First-principles data

1. W2SSe3 (P-1), neutral Se vacancy (site 3 of 3), 24-atom cell: r2SCAN+D3(BJ) mean outward shift of the defect site's first shell of neighbours -0.070 Å, largest shift of a host atom 0.093 Å